{"formula": "cubic cadmium polonide", "sg": "F4̄3m, cubic", "case": "(110) surface, thickness t = 7.1 Å", "xc": "r2SCAN+D3(BJ)", "electron affinity [eV]": 3.9}
{"formula": "orthorhombic Y₆PdCu₅", "sg": "Cmmm, orthorhombic", "case": "Pt-on-Cu substitution (site 2 of 3), 1 of 15 replaced", "xc": "DFT (LDA)", "density of states within about 0.4 eV of the Fermi energy [states/eV per atom]": 0.702}